Computed values

Task: estimate the PBEsol result for the (21-30) surface of wurtzite HgSe [P63mc].
Answer: surface energy 0.2 J/m2

Task: estimate the r2SCAN+U result for Sr2MnSnO6 [Fm-3m].
Answer: formation energy -2.5 eV/atom

Q: What does r2SCAN give for ScSe5 [P-1]?
A: The shear modulus is 10 GPa and the Young's modulus is 25 GPa.

Q: What does r2SCAN+rVV10 give for the (010) surface of AlO(OH) [Cmc21]?
A: The surface energy is 0.5 J/m2.
In the lab, AlO(OH) (boehmite, Cmcm) shows a mean surface energy of 0.5 J/m² (surface enthalpy).